DFT results

According to r²SCANh, tetragonal Sr2CrTaO6 (P4/mcc) (remark: not the ground state; doubtful: it includes the strain energy of another functional's geometry) has an energy relative to the I4/m order of 35.67 meV/atom.
According to mBEEF, tetragonal Rb2AgHoF6 (P4/mcc) (remark: doubtful: it includes the strain energy of another functional's geometry) has an energy relative to the I4/m order of 27.87 meV/atom.
At the DFT (PBEsol) level, ScPb2TaO6 (P4/mcc) shows an energy relative to the I4/m order of 23.45 meV/atom.